{"compound": "Rb₃Au₃Bi₂", "space_group": "No. 166", "method": "r2SCAN", "net spin moment [μB per atom]": 0.0}
{"compound": "W4Mo", "space_group": "I4/m", "method": "r2SCAN", "net spin moment [μB per atom]": 0.0}
{"compound": "BaRhBi₃", "space_group": "No. 107", "method": "PBE", "net spin moment [μB per atom]": 0.0}
{"compound": "Chevrel phase LiMo₆S₈", "method": "PBEsol", "net spin moment [μB per atom]": 0.0}
{"compound": "Cs₃VTe₂S₂", "space_group": "No. 42", "method": "r2SCAN+rVV10", "net spin moment [μB per atom]": 0.0}
{"compound": "Cu₂Al₂Se₃S", "space_group": "No. 5", "method": "HSE06", "net spin moment [μB per atom]": 0.0}
{"compound": "ScCuGe", "space_group": "No. 186", "method": "r2SCAN", "net spin moment [μB per atom]": 0.0}
{"compound": "Zr₃Rh₄", "space_group": "No. 148", "method": "r2SCAN", "net spin moment [μB per atom]": 0.0}
{"compound": "NbO₂I", "space_group": "No. 62", "method": "r2SCAN+rVV10", "net spin moment [μB per atom]": 0.0}
{"compound": "CaGaSi", "space_group": "No. 187", "method": "r2SCAN+rVV10", "net spin moment [μB per atom]": 0.0}
{"compound": "CdI2", "space_group": "P42/nmc", "method": "optB86b-vdW", "net spin moment [μB per atom]": 0.0}
{"compound": "LiTl2YF6", "space_group": "Fm-3m", "method": "HSE06", "net spin moment [μB per atom]": 0.0}
{"compound": "CaTc2Si2", "space_group": "I4/mmm", "method": "PBEsol", "net spin moment [μB per atom]": 0.0}
{"compound": "wurtzite indium monophosphide", "method": "r2SCAN+rVV10", "net spin moment [μB per atom]": 0.0}
{"compound": "calcium niobium oxynitride", "space_group": "No. 9", "method": "r2SCAN+rVV10", "net spin moment [μB per atom]": 0.0}
{"compound": "CsGaO₂", "space_group": "No. 227", "method": "r2SCAN", "net spin moment [μB per atom]": 0.0}
{"compound": "Rb2CuRhBr6", "space_group": "I4", "method": "r2SCAN+rVV10", "net spin moment [μB per atom]": 0.0}
{"compound": "LaHI₂", "space_group": "No. 194", "method": "r2SCAN+D4", "net spin moment [μB per atom]": 0.0}
{"compound": "ScAl3O3N2", "space_group": "R3m", "method": "r2SCAN", "net spin moment [μB per atom]": 0.0}
{"compound": "Zr₁₁NbSbTe₃", "space_group": "No. 1", "method": "r2SCAN", "net spin moment [μB per atom]": 0.0}
{"compound": "NaSbBr₂F₂", "space_group": "No. 35", "method": "r2SCAN", "net spin moment [μB per atom]": 0.0}
{"compound": "sodium metathioantimonite", "space_group": "No. 166", "method": "PBEsol", "net spin moment [μB per atom]": 0.0}
{"compound": "CsAlGeS₄", "space_group": "No. 82", "method": "r2SCAN+rVV10", "net spin moment [μB per atom]": 0.0}
{"compound": "sodium iodide", "space_group": "No. 194", "method": "r2SCAN", "net spin moment [μB per atom]": 0.0}